Formula  Symmetry  System  Functional  Remark  Result
Sr4Ca3Au2  C2/m  -  AM05  -  density of states within about 0.2 eV of the Fermi energy 0.846 states/eV per atom
Ba2 Mn1 Se6 Ti1  P-3m1, #164  (10-10) surface, d<sub>slab</sub> = 18.0 Å  SevenNet-0 (machine-learned potential)  not the ground state  specific surface energy 0.2 J m⁻²
Fe3 Ir8  C2/m, #12  -  PBEsol+DMFT  -  maximum long-time d-shell magnetic moment in the paramagnetic phase 1.174 μ_B; instantaneous d-shell moment (maximum over sites) 2.149 μ_B; quasiparticle mass enhancement 1/Z 1.796
alpha-VIr  Cmmm, #65  (100) surface, d<sub>slab</sub> = 5.8 Å  DFT-PBEsol  -  specific surface energy 3.4 J m⁻²
K3NbO2S2  Fmm2  -  DFT-HSE06  -  bulk modulus B 16 GPa
HgI2  -  Cd substituting for Hg in a sheet, 1 in 8  DFT-r2SCAN  -  calculated largest spacing between adjacent energy levels near the Fermi level 2.392 eV; calculated energy separation between the highest filled and lowest empty states 2.392 eV
FePtNi4  P2/m  -  r2SCAN+rVV10  -  net magnetization 1.1 μB per atom
As1 Ga4 In4 N7  Pm, #6  cadmium-on-gallium substitution (Cd<sub>Ga</sub>) (site 2 of 4), Cd doping level: 12.5%  DFT-r2SCAN  -  a-axis lattice constant 6.066 angstrom; length of lattice vector b 3.378 angstrom; c lattice constant 11.63 angstrom; doped-site bond distance d<sub>avg</sub>, averaged over the 4 nearest neighbours 2.297 angstrom; atomic volume change ΔΩ/Ω<sub>0</sub> 1.883 %
Ba1 Ca4 Se4 Te1  C2/m, #12  -  DFT-r2SCAN  doubtful  electron effective mass 0.41 m_e
Ca5GaGe2  I4/mcm  In substituting for Ge, 1 in 8  DFT-HSE06  -  density of states within about 0.4 eV of the Fermi energy 0.505 states/eV per atom
Al6 Fe5  Immm, #71  (001) surface, d<sub>slab</sub> = 5.9 Å  DFT-PBEsol  -  average nearest-neighbour interatomic distance 2.415 angstrom; slab thickness between the outermost nuclei 4.151 angstrom; minimum distance between any two atoms 2.371 angstrom
Ba3 Bi1 O9 Sn2  P-3m1, #164  -  DFT-r2SCAN  -  density of states within about 0.4 eV of the Fermi energy 0.086 states/eV per atom
Co1 Ir2 Ni1  -  thin film exposing the (100) face, t ≈ 7 Å, outermost Co atoms replaced with Fe  DFT-HSE06  doubtful  vacuum work function 4.7 eV
Rb4 S1 Se1  P4/mmm, #123  (101) surface, d<sub>slab</sub> = 9.0 Å  MS0  -  calculated energy band gap 2.2 eV
MgScPt  P-62m  (10-10) surface, 6.1 Å film  HSE03  doubtful: it includes the strain energy of another functional's geometry  specific surface energy 1.3 J m⁻²
Ag4 Au1 Pd1  C2/m, #12  -  DFT-PBEsol  -  average volume per atom 16 Å³/atom
MnFeGa2  P4/mmm  -  DFT-r2SCAN  -  a-axis lattice constant 3.752 angstrom; c lattice constant 3.836 angstrom
MnAl6  Cmcm  -  TPSS  -  density of states within about 0.4 eV of the Fermi energy 0.331 states/eV per atom
Ag1 Bi1 Br2 S1  Cmcm, #63  arsenic-on-sulfur substitution (As<sub>S</sub>), substitution level 1/6  HSE06+D3(BJ)  doubtful: it includes the strain energy of another functional's geometry  substitutional energy 1.9 eV
As3 Ge1 In1 Zn1  Cm, #8  (010) surface, d<sub>slab</sub> = 4.1 Å  SOGGA  -  ionisation energy 5.1 eV
Al2 La1 Sc2  P4/mbm, #127  (100) surface, d<sub>slab</sub> = 17.0 Å  GAM  -  density of states within about 0.2 eV of the Fermi energy 1.103 states/eV per atom
Pd2 Ta1  Immm, #71  (100) surface, d<sub>slab</sub> = 7.1 Å  rev-vdW-DF2  doubtful: it includes the strain energy of another functional's geometry  specific surface energy 2.5 J m⁻²
As2 Cu1 Pd1 Sr2  P-6m2, #187  -  HSEsol  doubtful  density of states within about 0.4 eV of the Fermi energy 0.204 states/eV per atom
Hf10 In3 Sb3  P-62m, #189  zinc-on-indium substitution (Zn<sub>In</sub>), substitution level 1/6  SCAN+rVV10  doubtful: it includes the strain energy of another functional's geometry  substitutional energy 0.1 eV